Simulation summary

According to r2SCAN, an O vacancy with 2 H atoms added near the interface between amorphous Al2O3 and β-Ga2O3(-201) (distance into β-Ga2O3 from interface 1: 3.3 Å) (remark: one site in one model; includes a wider rearrangement of the stack; its depth differs with its charge; not checked against measurements) has a passivation reaction energy (negative if exothermic) exchanging atoms with H2 molecules (Fermi level at mid-gap of β-Ga2O3) of -1.23 eV.
At the r2SCAN with half a core hole level, the O atom (of those within 4 Å) whose 1s level changes most at an O vacancy (charge +2) in amorphous phase of In-Ga-Zn-O with 4:1:1 cation stoichiometry (remark: such values missed their lab check; a learned potential made the glass; some sites include a lasting rearrangement of the glass) shows a mean O K-edge threshold shift with respect to the defect-free structure at the same site, 5 sites bonded to 3 In of -0.23 eV, a mean O K-edge threshold shift with respect to the defect-free structure at the same site, 6 sites bonded to 4 In of -0.21 eV, a per-atom defect-induced shift of the O K-edge onset, averaged over the 4 O sites coordinated by 1 In, 1 Ga and 1 Zn of -0.32 eV, an average shift in the center of gravity of the O K-edge absorption spectrum relative to the same atom without the defect (31 sites) of -0.19 eV, a defect-induced shift of the O K-edge XAS centroid for the same atom (lowest of 31 sites) of -0.76 eV and a defect-induced shift of the O K-edge XAS centroid for the same atom (highest of 31 sites) of 0.80 eV.
At the HISS level, oxygen vacancy near the Si4O5N2/Si(001) interface (a-Si4O5N2 side, 4.8 Å from interface 2, site with 2 Si nearest neighbors) (remark: one site in one model; a metastable level in HSE06; the carrier is trapped on other atoms nearby; its rebonding leaves an atom further out short of a bond; not converged with the cell's size; the same calculation in HSE06 missed its lab check) shows a (+2/+1) charge transition level above the Si VBM of 0.37 eV.
According to HSE06 on r2SCAN geometries, an O atom (bonded to 1 In and 3 Zn; 3.00 Å from the defect) at an O vacancy (charge +2; the missing O was bonded to 2 In and 2 Zn; nearest metals Zn at 2.3 Å, In at 2.3 Å, In at 2.3 Å, Zn at 2.8 Å and Zn at 3.2 Å) in amorphous phase of In-Ga-Zn-O with 1:1:2 cation stoichiometry (remark: such values missed their lab check; a learned potential made the glass) has a C_Q(¹⁷O) of 1.03 MHz.
At the r2SCAN+rVV10 level, the reaction Sn* + 4 F* + HBr(g) → Sn vacancy + SnF3Br(g) + HF(g) at a top Sn atom (originally bonded to 5 O and 1 F) on fluorine-terminated rutile SnO2(110) at 9.3 F nm⁻² (A = 1.29 nm² per surface cell) (remark: this method missed its lab check on which materials etch; sensitive to the slab's thickness) shows an overall reaction energy per removed atom of 5.34 eV.
According to r2SCAN, an O atom (bonded to 4 Zn; 3.11 Å from the defect) at an O vacancy holding two H (charge +2; as one H on metal and a hydroxyl; the missing O was bonded to 4 Zn; nearest metals Zn at 1.9 Å, Zn at 2.0 Å, Zn at 2.4 Å, Zn at 2.7 Å and Zn at 3.5 Å) in amorphous Ga-Zn mixed oxide with a molar Ga-to-Zn ratio of 1:5 (remark: such values missed their lab check; a learned potential made the glass; the sign means little, as η is near 1) has a C_Q(¹⁷O) of 1.38 MHz and an electric-field-gradient (EFG) asymmetry η of 0.99.
According to optB88-vdW//rev-vdW-DF2, the reaction 2 MoCl5(g) + 5/2 N2H4(g) → Mo2N(s) + 2 N2(g) + 10 HCl(g) (remark: this method missed its lab check, putting depositions too far uphill) has an E_elec(products) − E_elec(reactants) of 0.08 eV, a ΔG_rxn (200 °C, each gas at 1 bar) of -5.74 eV, a ΔG_rxn (300 °C, each gas at 1 bar) of -6.71 eV and a ΔG_rxn (400 °C, each gas at 1 bar) of -7.68 eV.
According to r2SCAN, substitutional copper on the titanium site in tetragonal strontium titanate (total magnetization (μB): 2 for q = -1, 1 for q = -2) (remark: depends on the cell's size; may include a distortion of the host itself; such energies were too low in their lab check) has an E_em^vert (e⁻ capture, initial q = -1) of 0.26 eV, an E_abs for electron photoemission to the conduction band from q = -2 (vertical) of 1.91 eV, a vertical emission energy for radiative capture of a hole by the defect in charge state -2 of 0.39 eV and a vertical valence-band-to-defect transition energy, initial charge -1 of 2.04 eV.